Calculated properties

When the reaction Al* + 3 F* + 3 CF3COOH(g) → Al(CF3COO)3(g) + 3 HF(g) at the added Al atom (originally bonded to 5 F) on alpha-AlF3 (01-12) slab with one surplus AlF3 formula unit on the surface (1.92 nm² cell) is calculated with rev-vdW-DF2//r2SCAN+rVV10 (remark: r2SCAN+rVV10 missed its lab check on which materials etch), the energy of the overall reaction per atom removed is 2.97 eV. When the gas-phase dissociation VCl3(OSiMe3)⁻ → VCl2(OSiMe3) + Cl⁻ is calculated with ωB97M-V//ωB97X-D3(BJ) (remark: not checked against measurements), the 0 K dissociation energy is 3.03 eV. When the band of the Si-O stretch of OH bonded to Si (the lower in wavenumber of 2 such; one mode per cell) at the reacting site before the step O-H* + O-Ru(EtCp)* → (O)2Ru* + EtCpH (earlier: Ru(EtCp)(dmpd) binds at O-H and loses dmpd as Hdmpd; dmpd = 2,4-dimethylpentadienyl) on amorphous SiO2 slab bearing 4.1 OH per square nanometer of surface (1.5 nm² cell) is calculated with rev-vdW-DF2 (remark: one small patch, and a learned potential made the glass), the ⟨d⟩ of the stretching bonds is 1.652 Å. We ran rev-vdW-DF2 on substitutional Ag at a site 4.4 Å below the Ru(10-11) surface (remark: this method missed its lab check on pure metals) and found that its Ag_Ru defect formation energy with chemical potentials from solid Ag and solid Ru is 1.77 eV. We ran DFT (r2SCAN) on an In atom (bonded to 5 O and 1 H; to 6 O without the defect; 2.04 Å from the defect) at an O vacancy holding one H (charge +1; as H on metal; the missing O was bonded to 4 In; nearest metals In at 2.1 Å, In at 2.2 Å, In at 2.4 Å, In at 2.7 Å and Zn at 3.0 Å) in a-In–Ga–Zn–O with cation ratio In:Ga:Zn = 2:1:3 (remark: not checked against measurements; a learned potential made the glass; without the cell's charged background, about 0.2 eV higher per unit of positive charge; with the core hole its sign may differ) and found that its In 1s binding energy shift in the initial-state approximation, relative to the In mean in the pristine film is 0.06 eV and its change in the atom's initial-state In 1s binding energy on introducing the defect is 0.35 eV. When substitutional niobium on the gallium site in gallium aluminum antimonide GaAlSb2 (space group #115) (an ordered alloy) is calculated with hybrid DFT (HSE06), the only stable charge state is 0.00 e. We ran hybrid DFT (HSE06) on a nitrogen–titanium defect pair (N_O–Ti_Zr) in m-O2Zr (charge +2, spin 1/2, on the O site with 3 Zr at a mean 2.09 Å, about C1 symmetry, nucleus: Zr with 7 O at 2.02 to 2.29 Å, 3.07 Å from the atom with the most spin) (remark: hardly checked against measurements for such a metal; the isotropic part is numerically unsure by about 3 MHz; the isotropic part lacks core polarization) and found that its isotropic hyperfine parameter a for zirconium-91 is -20.4 MHz. When C on O's site next to F on O's site in alpha-Al2O3 (space group R-3c) (charge +1, spin 1, about C1 symmetry, nucleus: O with 4 Al at 1.86 to 1.98 Å, 2.72 Å from the atom with the most spin) is calculated with r2SCAN on HSE06 geometries (remark: the ground state is unsure), the ¹⁷O CQ is 2.10 MHz and the net unpaired spin inside the atomic Voronoi polyhedron is 0.042 electrons. We ran rev-vdW-DF2 on Sc in place of one Ti atom 1.0 Å below the Si-terminated C54-TiSi2(111) surface (axes a < b < c) (remark: the clean surface is partly reconstructed) and found that its vertical position of Sc above the clean surface's outermost atoms is -0.73 Å, its off-center displacement of Sc is 0.24 Å, its r(Sc–nearest Si) is 2.57 Å, its r(Sc–nearest Ti) is 3.19 Å, its Sc Bader charge is 1.31 e and its maximum host-atom displacement Δr_max is 0.25 Å. We ran ωB97M-V/SMD//B3LYP-D4 on the aqueous oxidation of the Si-Si bond of SiF-Si at a corner of a ten-atom cage cut from silicon and capped with H, as on a (111) face (a cluster model of silicon) by H2O2 with F⁻ (3 further explicit waters, etchant at 1 mol/L, its parts already together, multistep oxidation) (remark: this method missed its lab check) and found that its relative electronic energy of the pre-reactive complex (separated reactants set to zero) is -24.6 kJ/mol, its electronic energy of TS1 (Si–O bond formation and 2 H transfers) relative to the separated reactants is 27.1 kJ/mol, its ΔE_elec of the intermediate (adduct) vs. separated reactants is -12.1 kJ/mol, its Eel(TS2) − Eel(separated reactants) for Si-O bond formation, Si-Si and O-O bond cleavage and H transfer is 28.3 kJ/mol and its relative electronic energy of the product complex (separated reactants set to zero) is -537.3 kJ/mol. When interstitial O near the interface of monoclinic HfO2(001) on amorphous SiO2 (0.1 Å into the amorphous SiO2 from interface 2, bonded to 2 Si at charge 0, bonded to 2 Si at charge -2, Fermi level at the VBM of monoclinic HfO2, against O2 molecules) is calculated with hybrid DFT (HSE06) (remark: one site in one model; the defect moves or rebonds away from this site; not checked against measurements), the E_form(q = 0) is 1.68 eV. We ran LAK on r2SCAN geometries on an O atom (bonded to 3 Ga; 3.02 Å from the defect) at interstitial H (charge -1; as H on metal; nearest metals Ga at 1.5 Å, Ga at 2.4 Å, Ga at 3.1 Å, Ga at 3.2 Å and Ga at 3.3 Å) in Ga2O3 with an amorphous structure (remark: such values missed their lab check; a learned potential made the glass; usually not the lowest form at this charge) and found that its C_Q(¹⁷O) is 4.84 MHz. When off-center Cl on Al's site in intermetallic Cu2Al3 (space group #164) (the 2d Al site) is calculated with RPBE (remark: not checked against measurements; a lower pair with a displaced host atom isn't counted; only metastable, as the same atoms are lower as a pair), the E_f − E_f,min for Cl sites, Cu-rich limit bounded by zero native defect formation energy is 0.11 eV. When an ordered monolayer of the carboxylic acid C7H5F9O2 (R-COOH → RCOO* + ½ H2, R = 1H,1H,2H,2H-perfluorohexyl) on bare Ag(111) substrate (2.78 molecules per nm², 1 per cell) is calculated with BEEF-vdW on rev-vdW-DF2 geometries (remark: not checked against measurements), the energy of reaction per attached molecule starting from the unfunctionalised substrate and the gas (negative if downhill) is -0.55 eV and the work function of the bare surface is 4.65 eV. When Al on Mg's site next to Na on Mg's site in MgO (space group Fm-3m) (in its lowest form at each charge) is calculated with DD-r2SCAN (remark: not checked against measurements), the relaxation volume ΔV_rel of the 0 charge state is 0.4 Å3, the minimum dE_f/dε over defect orientations for biaxial tensile strain in the (001) plane, charge state 0 is -9 meV/%, the (dE_f/dε_∥)_max over orientations, (001) biaxial strain, tension positive, q = 0 is -2 meV/%, the minimum ∂E_form/∂ε over orientations, uniaxial tension along [110] with lateral relaxation, charge state 0 is -13 meV/% and the dE_f/dε for uniaxial stress ∥ [110] (ε > 0 in tension, q = 0, max. over orientations) is 11 meV/%. When the reaction MoF6* + Al* → MoF5* + AlF* on Mo(321) precovered with 5.4 Al per nm² (1.11 nm² cell) is calculated with r2SCAN+rVV10//rev-vdW-DF2 (remark: the same calculation in rev-vdW-DF2 missed its lab check on clean surfaces' barriers; the clean surface's value is doubtful; further bonds break past the saddle), the change in apparent activation energy relative to the clean surface, both measured from the gas phase is 0.81 eV. When a surface Si atom (bonded to 3 Si, and to Cl of the adsorbate; 1.2 Å below the adsorbate-free surface's top heavy atom) beside reacted MoO2Cl2 (split into ClMoO2 (on Si) and Cl (on Si)) on clean Si(111) 2×2, adatom/rest-atom reconstructed (coverage 0.65 per nm²) is calculated with r2SCAN on r2SCAN+rVV10 geometries (remark: the real surface's full reconstruction is left out; other products may be lower), the ground-state Bader charge of Si is 0.52 e. When iridium in an interstitial position in tungsten silicide WSi2 (space group #139) is calculated with optB86b-vdW on r2SCAN geometries (remark: not checked against measurements; may not be converged with the cell's size), the heat of solution of Ir from bulk iridium is 4.13 eV. When an isolated Co adatom on Ta(110) under 3% biaxial compressive strain is calculated with r2SCAN+rVV10 (remark: this method missed its lab check on metal adatoms; functionals disagree on its spin), the adsorption energy relative to the free atom (negative = bound) is -4.688 eV. When interstitial O hopping along the Σ5 (210)[001] symmetric tilt grain boundary in RuAl with the CsCl structure is calculated with RPBE (remark: not checked against measurements), the defect segregation energy with respect to bulk RuAl (negative = bound) is -0.88 eV. We ran r2SCAN-D4//ωB97X-D3(BJ) on the gas-phase dissociative ionization e⁻ + MnCp(C2Me2)(CO) → Mn(C2Me2)(CO) + Cp⁺ + 2 e⁻ (C2Me2: 2-butyne) (remark: not checked against measurements; a ground state's spin is unsure) and found that its 0 K thermochemical threshold energy is 11.64 eV. We ran rev-vdW-DF2 on the reaction Rh(C2H4)2(acac)* → Rh(CH3C(O)CHC(CH2)O)(C2H4)2* + H* on Rh(111) precovered with 15.9 Zn per nm² (1.57 nm² cell, acac: acetylacetonate) and found that its length of the breaking C-H bond in the transition state is 2.02 Å, its ν_imag of the transition state (magnitude, slab frozen) is 143 cm-1, its net adsorbate charge at the transition state from Bader analysis is -0.80 e and its ZPE correction to Ea,fwd is -0.22 eV. We ran HSE06-D3(BJ)//r2SCAN+rVV10 on the reaction Ga(OCH3)* + F* + Si(CH3)3(OCH3)(g) → Ga(OCH3)2* + SiF(CH3)3(g) at the added Ga atom (originally bonded to 6 F) on GaF3(01-12) with a single extra GaF3 formula unit (2.01 nm² cell) (remark: not checked against measurements; a state may be metastable) and found that its ligand-uptake reaction energy is -0.73 eV. When substitutional scandium on the silicon site adjacent to substitutional vanadium on the silicon site in 4H-CSi (space group #186) (4H polytype, charge -1, spin 1/2, on the quasi-cubic site of Si and the quasi-cubic site of Si, about C1 symmetry, nucleus: Sc with 4 C at 2.10 to 2.14 Å, part of the defect, 3.09 Å from the atom with the most spin) is calculated with DD-PBE0 on HSE06 geometries (remark: transition-metal guests' couplings missed their lab check), the a_iso(⁴⁵Sc) is -12.7 MHz and the ⁴⁵Sc dipolar hyperfine coupling constant T (A∥ = a_iso + 2T) is -1.73 MHz.